First-principles data

* m-HfO2, nearest-neighbor Ti_Hf–Mg_Hf pair, μ_tot(q = -1) = 1 μB, μ_tot(q = -2) = 0 μB: HISS (remark: one charge is never the lowest (negative U); the carrier changes its orbital on the way; the host also self-traps holes; from an extrapolated curve; such barriers missed their lab check, and real ones can be far lower) classical capture barrier from the configuration-coordinate curves (hole capture at charge -2) 0.00 eV
* 4H-SiC (space group P6_3mc), complex of a missing C atom and a vanadium-on-Si substitution, on the hexagonal C and hexagonal Si sites, magnetic moment 0 μB in the -1 charge state and 1 μB in the -2 state, metastable configuration at charge -2: HSE06 (remark: from an extrapolated curve; such barriers missed their lab check, and real ones can be far lower) classical capture barrier from the configuration-coordinate curves (electron capture at charge -1) 0.02 eV